DFT results

- RuI₃ in #12: PBEsol+SOC net magnetic moment μ 0.01 μB per atom
- Ta₄RhSi in #97: DFT (LDA) formation energy from the elements -0.44 eV per atom
- InGaB₂As₄ in #8, at 2.5 GPa: DFT-PBEsol photon energy at which the absorption coefficient reaches 10 μm⁻¹ 1.962 eV, reflectivity at 589 nm 40.57 %, real refractive index (589 nm) 4.427, optical extinction coefficient at a wavelength of 589 nm 0.587, real refractive index (193 nm) 1.330, optical extinction coefficient at a wavelength of 193 nm 2.823
- ZnCuHf₂O₆ in #146: DFT-PBEsol density of electronic states g(E) within roughly 0.2 eV on either side of the Fermi level 0.425 states/eV per atom, spin polarisation of the electronic states near the Fermi level -99.96 %, maximum local spin moment 0.620 Bohr magnetons